Computed values

Formula  Symmetry  Method  Result  observed
cinnabar-type mercury(II) selenide  -  r²SCAN+rVV10  bulk-to-shear modulus ratio 1.81; longitudinal speed of sound 2.24 km s⁻¹; shear wave velocity 1.26 km s⁻¹; mean sound speed 1.40 km s⁻¹; Debye temperature (Θ$_D$) 141 K; minimum lattice thermal conductivity κ$_{min}$ 0.30 W/(m·K)  HgSe (zinc blende, F-43m): Debye temperature 152 K (from elastic constants)
Cs$_2$MgV$_3$F$_{12}$  C2/m, #12  r²SCAN+U  magnetisation μ$_{0M}$ 0.29 T; spin polarisation at the Fermi level 100 %  -